Calculations on β-TeO3 (pressure: 8 GPa) with HSEsol yield a theoretical lowest direct bandgap of 3.300 eV.
With WC, we obtain for HfNiBi (space group #216) an average DOS within approximately ±0.2 eV of the Fermi level of 0.605 states/eV per atom and a mean carrier speed at the Fermi energy of 4.830 10⁵ m/s.
Calculations on TiCu2Al (space group #225) (+3% [110] uniaxial strain) with HISS yield an average DOS within approximately ±0.2 eV of the Fermi level of 0.332 states/eV per atom, a mean carrier speed at the Fermi energy of 6.426 10⁵ m/s, a ΔE vs. the undeformed cell of 4.813 meV per atom and a uniaxial tensile stress (negative in compression) of 4.690 GPa.
Calculations on ordered MgBr0.5I1.5 (space group #6) (-3% [010] uniaxial strain) with rVV10 (remark: without LO-TO splitting) yield a top zone-centre optical mode of 265 cm-1.
Calculations on ordered Rb0.5K0.5ZnP (space group #164) with DFT-PBEsol (remark: doubtful) yield a static relative permittivity of 11.9.
With DFT-r2SCAN, we obtain for TaZrCN (space group #25) (keeping the HfZrCN lattice) an electron-phonon coupling strength λ of 0.405 and an electron MFP at room temperature of 7.855 nm.
With SevenNet-l3i5 (machine-learned potential), we obtain for YLuZr (space group #156) an E_f of 0.07 eV per atom.
Calculations on ordered Zr0.5Ti0.5F3 (space group #225) with PBEsol+DMFT (remark: not the ground state) yield a largest paramagnetic-state d-shell local moment at long times of 1.943 μ_B and a max. instantaneous d moment of 2.004 μ_B.
With rVV10, we obtain for ordered WS0.5Te0.25Se1.25 (space group #8) (remark: doubtful: it relaxed to a cell whose proportions differ from the given one's by over 8%) a hole effective mass (harmonic mean over directions) of 0.901 m0, a polycrystalline shear modulus in the Voigt-Reuss-Hill approximation of 33.88 GPa, an E_VRH of 83.27 GPa, a highest phonon frequency at q = 0 for the cell used in the calculation of 388.5 cm-1, a mixing energy relative to W2STe3 and W2SSe3 in the P3m1 structure of 7.561 meV per atom and a Voigt-Reuss-Hill Poisson ratio ν_VRH of 0.229.
With DFT-r2SCAN, we obtain for Rb2TaSCl5 (space group #107) a lowest ω_opt(Γ) (< 0 if imaginary) of 17.93 cm-1.
With DFT-PBEsol, we obtain for NiGaAl (space group #216) a bulk modulus of 123 GPa.
With PET-OMat-S (machine-learned potential), we obtain for HfZr2Pd (space group P4/mmm) a lowest ω_opt(Γ) (< 0 if imaginary) of 87.07 cm-1.
Calculations on V2SiO5 (space group #141) (-4.5% uniaxial deformation along [001], cell otherwise fixed) with DFT-HSE06 yield a magnetic moment per atom of 0.50 μB/atom.
When unstrained ZnO (wurtzite, P63mc) is measured, the band gap is 3.2 eV. With DFT-HSE06, we obtain for ZnO (+4.5% shear deformation between [1-100] and [11-20]) a theoretical band gap of 2.45 eV.
With SevenNet-l3i5 (machine-learned potential), we obtain for ordered In0.6Ga0.4P0.4Sb0.6 (space group #160) a mean atomic volume of 29.7 Å^3/atom.
Calculations on CuInAl3GaS8 (space group #160) with DFT-r2SCAN yield an average electron effective mass of 0.21 m0.
With DFT (LDA), we obtain for CaS2 (space group #15) a theoretical band gap of 1.06 eV.
Calculations on Ta2CrIr (space group P4/mmm) with SevenNet-0 (machine-learned potential) yield a mean atomic volume of 15.6 Å^3/atom.
Calculations on NaHSe (space group P21/m) with DFT (LDA) yield a static relative permittivity of 8.4.
Calculations on ordered Mg0.5Cd0.25Zn0.25O (space group #115) with DFT-r2SCAN yield a mean atomic volume of 12.8 Å^3/atom.
With HSE06+D3(BJ), we obtain for WVS3Te (space group #156) a mean atomic volume of 18.0 Å^3/atom.
Calculations on SrSiAs2 (space group #122) with AM05 (remark: doubtful: it includes the strain energy of another functional's geometry) yield an E_f of -0.66 eV per atom.
With DFT-PBEsol, we obtain for ordered RbNaSe0.5Te0.5 (space group #99) a mean atomic volume of 33.3 Å^3/atom.
With PET-OMat-S (machine-learned potential), we obtain for SrLa (space group P-6m2) an elastic modulus C44 of 7.89 GPa, a Voigt-Reuss-Hill Poisson ratio ν_VRH of 0.297, a longitudinal acoustic velocity (polycrystalline average) of 2.529 km/s, a vt (polycrystal) of 1.358 km/s and a Debye temperature from elastic constants of 127.5 K.